compound & symmetry & functional & result \\
\hline
yttrium scandium selenide YSc6Se8 & P63mc & r2SCAN & width of the energy window where the principal components of Re ε differ in sign 0.00 eV; CIELAB chroma C*ab 29; lightness L* 46; color coordinate a* 27; CIELAB b* -11; lowest plasma energy ħω_p over all polarisations 1.31 eV \\
Ni2SbTe2 & P63/mmc & r2SCAN & width of the energy window where the principal components of Re ε differ in sign 0.00 eV; CIELAB chroma C*ab 0.0; lightness L* 80; color coordinate a* 0.00; CIELAB b* 0.0; lowest plasma energy ħω_p over all polarisations 2.01 eV \\
RhTe & P63/mmc & r2SCAN & width of the energy window where the principal components of Re ε differ in sign 0.00 eV; CIELAB chroma C*ab 13; lightness L* 82; color coordinate a* -3; CIELAB b* 13; lowest plasma energy ħω_p over all polarisations 5.36 eV \\
CaGeSi & P-6m2 & r2SCAN & width of the energy window where the principal components of Re ε differ in sign 0.25 eV; CIELAB chroma C*ab 4; lightness L* 80; color coordinate a* 3; CIELAB b* 3; lowest plasma energy ħω_p over all polarisations 3.76 eV \\
GeNbSe & P4/nmm & r2SCAN & width of the energy window where the principal components of Re ε differ in sign 0.12 eV; CIELAB chroma C*ab 4; lightness L* 71; color coordinate a* -3; CIELAB b* -2; lowest plasma energy ħω_p over all polarisations 1.24 eV \\
Sn2SbTe & R-3m & r2SCAN & width of the energy window where the principal components of Re ε differ in sign 0.00 eV; CIELAB chroma C*ab 4; lightness L* 88; color coordinate a* -1; CIELAB b* -4; lowest plasma energy ħω_p over all polarisations 6.23 eV \\
CaAu & Pm-3m & r2SCAN & width of the energy window where the principal components of Re ε differ in sign 0.00 eV; CIELAB chroma C*ab 21; lightness L* 70; color coordinate a* 20; CIELAB b* -8; lowest plasma energy ħω_p over all polarisations 6.99 eV \\
Zr3N2 & Pnma & r2SCAN & width of the energy window where the principal components of Re ε differ in sign 0.00 eV; CIELAB chroma C*ab 1; lightness L* 79; color coordinate a* -1; CIELAB b* 0.0; lowest plasma energy ħω_p over all polarisations 1.99 eV \\
IrGe & Pnma & r2SCAN & width of the energy window where the principal components of Re ε differ in sign 0.00 eV; CIELAB chroma C*ab 1; lightness L* 73; color coordinate a* 1; CIELAB b* -1; lowest plasma energy ħω_p over all polarisations 3.69 eV \\
NiAlSi & Ima2 & r2SCAN & width of the energy window where the principal components of Re ε differ in sign 0.00 eV; CIELAB chroma C*ab 3; lightness L* 77; color coordinate a* -2; CIELAB b* -2; lowest plasma energy ħω_p over all polarisations 5.53 eV \\
strontium tantalum oxide SrTa4O8 & Cm & r2SCAN & width of the energy window where the principal components of Re ε differ in sign 0.16 eV; CIELAB chroma C*ab 9; lightness L* 46; color coordinate a* 2; CIELAB b* -9; lowest plasma energy ħω_p over all polarisations 1.29 eV \\
Ba3La2Ge2Se4 & R-3m & r2SCAN+rVV10 & width of the energy window where the principal components of Re ε differ in sign 0.00 eV; CIELAB chroma C*ab 9; lightness L* 53; color coordinate a* 8; CIELAB b* -3; lowest plasma energy ħω_p over all polarisations 0.07 eV \\
intermetallic BaMg2Zn4 & I4/mmm & r2SCAN & width of the energy window where the principal components of Re ε differ in sign 0.00 eV; CIELAB chroma C*ab 0.0; lightness L* 88; color coordinate a* 0.00; CIELAB b* 0.0; lowest plasma energy ħω_p over all polarisations 4.10 eV \\
La5CuGeS4 & R3m & r2SCAN & width of the energy window where the principal components of Re ε differ in sign 0.00 eV; CIELAB chroma C*ab 3; lightness L* 61; color coordinate a* 3; CIELAB b* 2; lowest plasma energy ħω_p over all polarisations 2.28 eV \\
sodium zirconium selenide Na3Zr4Se7 & R3 & r2SCAN & width of the energy window where the principal components of Re ε differ in sign 0.00 eV; CIELAB chroma C*ab 19; lightness L* 46; color coordinate a* 18; CIELAB b* -7; lowest plasma energy ħω_p over all polarisations 2.46 eV \\
calcium palladium phosphide CaPd3P & Aea2 & r2SCAN & width of the energy window where the principal components of Re ε differ in sign 0.00 eV; CIELAB chroma C*ab 6; lightness L* 74; color coordinate a* 2; CIELAB b* 6; lowest plasma energy ħω_p over all polarisations 2.57 eV \\
La4Al3 & I4/mmm & r2SCAN & width of the energy window where the principal components of Re ε differ in sign 0.00 eV; CIELAB chroma C*ab 2; lightness L* 83; color coordinate a* 0.00; CIELAB b* -2; lowest plasma energy ħω_p over all polarisations 1.30 eV \\
Bi9Te & R3m & r2SCAN+rVV10 & width of the energy window where the principal components of Re ε differ in sign 0.00 eV; CIELAB chroma C*ab 1; lightness L* 94; color coordinate a* 0.00; CIELAB b* 1; lowest plasma energy ħω_p over all polarisations 3.47 eV \\
lithium titanium oxide Li5Ti8O16 & P1 & r2SCAN & width of the energy window where the principal components of Re ε differ in sign 0.86 eV; CIELAB chroma C*ab 36; lightness L* 67; color coordinate a* -21; CIELAB b* 29; lowest plasma energy ħω_p over all polarisations 0.51 eV \\
LaScTe6 & Pmmn & r2SCAN+rVV10 & width of the energy window where the principal components of Re ε differ in sign 1.64 eV; CIELAB chroma C*ab 5; lightness L* 73; color coordinate a* 4; CIELAB b* 4; lowest plasma energy ħω_p over all polarisations 0.39 eV \\
tantalum(IV) selenide & R-3m & r2SCAN & width of the energy window where the principal components of Re ε differ in sign 0.67 eV; CIELAB chroma C*ab 26; lightness L* 64; color coordinate a* 12; CIELAB b* 23; lowest plasma energy ħω_p over all polarisations 2.14 eV \\
lanthanum gallium telluride La4GaTe3 & P2/c & r2SCAN & width of the energy window where the principal components of Re ε differ in sign 0.00 eV; CIELAB chroma C*ab 11; lightness L* 60; color coordinate a* 5; CIELAB b* 10; lowest plasma energy ħω_p over all polarisations 2.39 eV \\
thallium tantalum sulfide Tl3TaS2 & P-6m2 & r2SCAN+rVV10 & width of the energy window where the principal components of Re ε differ in sign 0.17 eV; CIELAB chroma C*ab 9; lightness L* 78; color coordinate a* 0.00; CIELAB b* 9; lowest plasma energy ħω_p over all polarisations 2.56 eV \\
intermetallic Mg3Pt4In8 & Pm-3m & r2SCAN+rVV10 & width of the energy window where the principal components of Re ε differ in sign 0.00 eV; CIELAB chroma C*ab 2; lightness L* 81; color coordinate a* 1; CIELAB b* -1; lowest plasma energy ħω_p over all polarisations 5.45 eV \\
intermetallic IrBi2 & P21/c & r2SCAN & width of the energy window where the principal components of Re ε differ in sign 0.00 eV; CIELAB chroma C*ab 2; lightness L* 78; color coordinate a* 0.00; CIELAB b* -2; solar-weighted absorptance of a planar surface 45 % \\
intermetallic TiW6Re3 & R-3m & r2SCAN & width of the energy window where the principal components of Re ε differ in sign 0.00 eV; CIELAB chroma C*ab 2; lightness L* 77; color coordinate a* 2; CIELAB b* 0.0; lowest plasma energy ħω_p over all polarisations 4.14 eV \\
magnesium titanium nitride MgTi2N3 & Immm & r2SCAN & width of the energy window where the principal components of Re ε differ in sign 0.01 eV; CIELAB chroma C*ab 7; lightness L* 53; color coordinate a* 0.00; CIELAB b* -7; lowest plasma energy ħω_p over all polarisations 3.64 eV \\
Ti2CN & R-3m & r2SCAN & width of the energy window where the principal components of Re ε differ in sign 0.00 eV; CIELAB chroma C*ab 8; lightness L* 61; color coordinate a* 1; CIELAB b* -8; lowest plasma energy ħω_p over all polarisations 6.14 eV \\
lithium magnesium silicide Li3Mg2Si5 & P4/mmm & r2SCAN & width of the energy window where the principal components of Re ε differ in sign 0.57 eV; CIELAB chroma C*ab 4; lightness L* 81; color coordinate a* -4; CIELAB b* 1; lowest plasma energy ħω_p over all polarisations 4.62 eV \\
Mg2NiCuSnSb & R3m & r2SCAN+rVV10 & width of the energy window where the principal components of Re ε differ in sign 0.00 eV; CIELAB chroma C*ab 24; lightness L* 57; color coordinate a* 19; CIELAB b* -15; lowest plasma energy ħω_p over all polarisations 5.77 eV \\
sodium thorium sulfide NaThS2 & R-3m & r2SCAN+rVV10 & width of the energy window where the principal components of Re ε differ in sign 0.06 eV; CIELAB chroma C*ab 22; lightness L* 42; color coordinate a* 8; CIELAB b* -20; lowest plasma energy ħω_p over all polarisations 1.99 eV \\
scandium hafnium titanium nitride Sc4HfTiN6 & C2 & r2SCAN & width of the energy window where the principal components of Re ε differ in sign 0.00 eV; CIELAB chroma C*ab 23; lightness L* 40; color coordinate a* 10; CIELAB b* -21; lowest plasma energy ħω_p over all polarisations 5.06 eV \\